First-principles data

HSE06 run on ZrTaNb4N6 (space group P3m1), Sb_Nb (site 4 of 4), substitution level 1/16 finished: density of states within about 0.4 eV of the Fermi energy = 0.197 states/eV per atom
r²SCAN run on chalcopyrite zinc silicon arsenide, Pt_Zn, substitution level 1/10 finished: computed highest occupied to lowest unoccupied eigenvalue gap = 0.380 eV
MS-B86bl run on TaMoC2 (space group P3), Nb_Ta (site 1 of 3), substitution level 1/9 finished: density of states within about 0.4 eV of the Fermi energy = 0.304 states/eV per atom
PBEsol run on Cs2CaICl3 (space group Immm) (remark: doubtful) finished: hole effective mass (harmonic mean over directions) = 1.703 m_0